DFT results

* TiZrCaSrO6 [P4/n, tetragonal]: WC (remark: doubtful: it includes the strain energy of another functional's geometry) energy relative to the I-4 order 3.102 meV/atom
* AlGaIn2N4 [Aem2, orthorhombic]: DFT (LDA) (remark: doubtful: it includes the strain energy of another functional's geometry) energy relative to the I-4 order 9.111 meV/atom
* ZnGa2S4 [Ama2]: DFT-PBE energy relative to the I-4 order 17.59 meV/atom